When the (112) surface of Mg2PCl [I-42d] is calculated with DFT (r2SCAN), the surface energy γ is 0.5 J/m^2.
We ran DFT (r2SCAN) on the (110) face of LiPt₂Be [Fm3̄m, #225] and found that its surface energy γ is 1.8 J/m^2.
We ran r2SCAN+rVV10 on the (100) face of Sn₃Se [Pmm2, #25] and found that its surface energy γ is 0.6 J/m^2.
When the (101) face of TaNb₁₁Si₁₁B [P1, #1] is calculated with DFT (r2SCAN), the surface energy γ is 1.6 J/m^2.
When the (110) surface of Ni6OsZn [Fm-3m] is calculated with DFT (r2SCAN), the surface energy γ is 2.5 J/m^2.
When the (01-11) surface of Y2BiO2 [P-3m1] is calculated with DFT (r2SCAN), the surface energy γ is 0.6 J/m^2.
We ran r2SCAN+rVV10 on the (201̄) face of Rb₄AsCl₃ [P2₁, #4] and found that its surface energy γ is 0.2 J/m^2.
When the (213̄2) face of BaPtAu₄ [P6̄m2, #187] is calculated with DFT (r2SCAN), the surface energy γ is 1.0 J/m^2.
When the (100) face of chalcopyrite ZnSnAs₂ is calculated with r2SCAN+rVV10, the surface energy γ is 0.8 J/m^2.
We ran r2SCAN+rVV10 on the (111) face of Ca₄Y₂WO₈F₄ [P1̄, #2] and found that its surface energy γ is 0.8 J/m^2.
When the (102̄) face of Ge₂SiN₄ [P2₁/m, #11] is calculated with DFT (r2SCAN), the surface energy γ is 1.9 J/m^2.
We ran DFT (r2SCAN) on the (331) face of pyrochlore Gd₂Sn₂O₇ (remark: may be polar) and found that its surface energy γ is 1.6 J/m^2.